DFT results

Formula & Symmetry & Case & Functional & Average volume per atom [Å³/atom] \\
\hline
211 MAX phase Nb₂AlC & - & +2% biaxial strain parallel to (112̄0) & PET-OMat-S (machine-learned potential) & 15.2 \\
monoclinic W₄SeTe₇ & Pm & +1.5% biaxial strain parallel to (001) & DFT-LDA & 24.2 \\